Simulation summary

* CsCrAs2Te7 [C2]: PW91 largest local magnetic moment (spin contribution) 3.055 Bohr magnetons
* NiVSi [F-43m, No. 216]: DFT-PBEsol a-axis length 5.420 Å, density ρ 5.744 g/cm³, mean nearest-neighbor separation 2.347 Å, minimum distance between any two atoms 2.347 Å
* 2H-vanadium disulfide, nanosheet, number of layers: 2: PBE+D3(BJ) cleavage energy 0.58 J m-2
* NbAu₃Se₃S [R3m, No. 160], substitutional W impurity at the Nb site, 1 out of 4: DFT-r2SCAN calculated max. energy gap near EF 0.599 eV, calculated HOMO-LUMO energy gap ΔEHL 0.000 eV
* NiAg [P-6m2], (11-20) surface, 5.4 Å film: DFT-r2SCAN (remark: doubtful) magnetic moment 0.30 μB per atom
* δ-Ni₂Al₃, (0001) surface, film thickness 9.8 Å: PBE+D2 N(E) within ~0.2 eV of EF 0.249 states/eV per atom
* Ga₃AlIn₂Sc₂O₁₂ [R3, No. 146]: revTPSS mh* (harmonic average over directions) 4.535 mₑ
* MoHfN₂ [P-6m2, No. 187], (11-20) surface, film thickness 5.4 Å: DFT-r2SCAN N(E) within ~0.2 eV of EF 0.234 states/eV per atom